First-principles data

1. ordered FeGa0.2Al0.8 (P4/mmm, tetragonal), (110) facet, t_film = 8.1 Å: GGA-PBEsol average distance from each atom to its closest neighbor 2.468 Å, vertical distance between the film's topmost and bottommost nuclei 6.743 Å, shortest interatomic contact 2.440 Å
2. NaLiZnO2 (C2/m), (100) surface, 15.8 Å film: HSE average distance from each atom to its closest neighbor 1.980 Å, vertical distance between the film's topmost and bottommost nuclei 14.31 Å, shortest interatomic contact 1.896 Å
3. Ru3Ir (Imm2), (100) surface, 6.8 Å film: r²SCAN average distance from each atom to its closest neighbor 2.568 Å, vertical distance between the film's topmost and bottommost nuclei 5.180 Å, shortest interatomic contact 2.548 Å
4. CoFe5Mn2 (I4mm, tetragonal), (100) facet, t_film = 9.8 Å: GGA-PBEsol average distance from each atom to its closest neighbor 2.381 Å, vertical distance between the film's topmost and bottommost nuclei 7.929 Å, shortest interatomic contact 2.332 Å
5. Ta (Im-3m), (001) surface, 4.9 Å film: r²SCAN average distance from each atom to its closest neighbor 2.738 Å, vertical distance between the film's topmost and bottommost nuclei 2.854 Å, shortest interatomic contact 2.738 Å
6. Zn2MgO3 (Cc, monoclinic), (010) facet, t_film = 4.8 Å: HSE average distance from each atom to its closest neighbor 1.891 Å, vertical distance between the film's topmost and bottommost nuclei 3.193 Å, shortest interatomic contact 1.849 Å
7. AlZnAu2La (I-4m2, tetragonal), (100) facet, t_film = 6.3 Å: r²SCAN average distance from each atom to its closest neighbor 2.670 Å, vertical distance between the film's topmost and bottommost nuclei 4.476 Å, shortest interatomic contact 2.519 Å
8. Ca5Au2 (C2/c), (001) surface, 3.8 Å film: r²SCAN average distance from each atom to its closest neighbor 2.939 Å, vertical distance between the film's topmost and bottommost nuclei 3.455 Å, shortest interatomic contact 2.904 Å